Ca2HfO4 [Pbca] | HSE06 | theoretical least direct gap 6.16 eV
monoclinic Ce3GeTe2 (1 1 1) surface [#12] | r2SCAN | surface energy 0.85 J/m2
triclinic Y11RuF36 [#1] | r2SCAN0 (remark: the magnetic order is undecided) | net magnetic moment 0.10 μB/atom
trigonal Mg3In2S6 [#164] | HSE06 | theoretical least direct gap 2.24 eV | theoretical band gap with spin-orbit coupling 2.21 eV